DFT-r2SCAN run on an N dangling bond (backed by three Ga) with S in place of the N near the interface of Al2O3 on GaN(0001), 1.2 Å into the GaN from interface 2, the N face, (000-1), of GaN against Al2O3 (remark: one site in one model; shallow levels aren't counted) finished: stable charge across the gap of GaN = 0.00 e
DFT-r2SCAN run on As_Si substituent at a Si dangling-bond site with three N back-bonds near the Si3N4/polar-GaN interfaces, depth 1.0 Å in a-Si3N4 from interface 2 with the N face (000-1) of GaN (remark: one site in one model; shallow levels aren't counted) finished: stable charge across the gap of GaN = 0.00 e
HISS run on Ga3-coordinated O that takes the place of an N dangling-bond atom near the interface of Al2SiO5 deposited on GaN(0001), 1.3 Å deep in GaN, interface 2, N-face (000-1) GaN/Al2SiO5 (remark: one site in one model; shallow levels aren't counted) finished: stable charge across the gap of GaN = 0.00 e